Calculated properties

formula; system; theory; remark; initial-state O 1s core-level shift (CLS) from the mean O binding energy in the defect-free film [eV]; initial-state ΔBE(O 1s) vs. the same atom without the defect [eV]
InGaZnO₄ (amorphous); "O atom (bonded to 3 In; to 3 In and 1 Zn without the defect; 3.64 Å from the defect) at an O vacancy (charge +2; the missing O was bonded to 2 In and 1 Zn; nearest metals In at 2.0 Å, In at 2.1 Å, Zn at 2.8 Å, Zn at 3.5 Å and Ga at 3.6 Å)"; DFT (r2SCAN); "not checked against measurements; a learned potential made the glass; includes a lasting rearrangement of the glass; without the cell's charged background, about 0.2 eV higher per unit of positive charge; with the core hole its sign may differ"; -0.34; -0.12